Q: What does one-shot HSE06 on r2SCAN+rVV10 orbitals and geometries give for a vacuum-separated HfO2 (-111) slab containing 6 cation layers and constructed from the monoclinic structure (space group P21/c) (bare slab, 1 Mg_Hf + 1 V_O per 44 Å² cell, Mg in the 2nd cation layer) (remark: the same calculation in r2SCAN+rVV10 missed its lab check; includes a move of the O vacancy to the surface)?
A: The Mg segregation energy relative to the central layer of the film, negative for favorable segregation is -0.653 eV per Mg.